Simulation summary

Crystal & Space group & Case & Theory & Remark & ε(0) & experimental value \\
\hline
BaSrAl4O8 & P1 & - & DFT-r2SCAN & - & 10.9 & - \\
Be2CdSe2Te & Cmc2_1 & - & r2SCAN+D4 & - & 9.7 & - \\
MgBeGe2P4 & I-4 & biaxially strained by -2.4% in the (001) plane & DFT-PBEsol & doubtful & 12.6 & - \\
Fr2LuAgBr6 & Fm-3m & +1.5% uniaxial strain along [110] & DFT-r2SCAN & - & 9.2 & - \\
NaSr2LaSe4 & P2/m & biaxially strained by -1% in the (001) plane & DFT-PBEsol & - & 13.7 & - \\
TiSnO4 & I-4m2 & - & DFT-r2SCAN & doubtful: two programs disagree under PBEsol & 52.2 & - \\
FrScO2 & I-42d & - & DFT-PBEsol & - & 15.1 & - \\
wurtzite zinc selenide & - & uniaxially strained by +0.5% along [11-20] & DFT-PBEsol & doubtful & 10.0 & unstrained ZnSe (F-43m): static permittivity = 9.1 (clamped) \\